silver palladium oxide (AgPdO3) (Cmmm, #65); r2SCAN meta-GGA; resistivity × MFP, worst axis: 43.6 ×10⁻¹⁶ Ω m²; spin polarization P of the electric current: -22 %
intermetallic Ba2AgIn3 (Cm, #8); r2SCAN meta-GGA; resistivity × MFP, worst axis: 44.5 ×10⁻¹⁶ Ω m²; spin polarization P of the electric current: 10 %